DFT results

compound; symmetry; system; functional; result
Bi2InFeO6; R3; -; BLYP; "calculated largest eigenvalue gap in the neighborhood of the Fermi level 0.837 eV; calculated HOMO-LUMO energy gap ΔE_HL 0.837 eV"
Ba3SiO5; I4/mcm; Mo substituting for Si, 1 in 4; evGW@r2SCAN; calculated HOMO-LUMO energy gap ΔE_HL 2.339 eV
La2YNi(110); P4mm; 9.8 Å thick; SOGGA; vacuum work function 2.81 eV
GeTe2; -; slab model of the (001) surface, thickness ≈ 12 Å, S substituted for the outermost Te; LDA; ionization potential 5.27 eV